DFT results

compound & space group & case & functional & isotropic part of the ¹⁷O hyperfine tensor [MHz] & ¹⁷O anisotropic hfi parameter (A∥ − a)/2 [MHz] & e²qQ/h for ¹⁷O [MHz] & spin-up minus spin-down electron count in the atom's Voronoi cell [electrons] \\
\hline
monoclinic hafnium(IV) oxide & P2$_1$/c & Nb–H defect pair ($\mathrm{Nb_{Hf}}$–$\mathrm{H_{i}}$), charge +1, spin 1/2, about C1 symmetry, nucleus: O with 1 Nb at 2.09 Å and 3 Hf at 2.15 to 2.25 Å, 2.09 Å from the atom with the most spin & DD-PBE0 on HSE06 geometries & -0.46 & -6.50 & -1.28 & 0.048 \\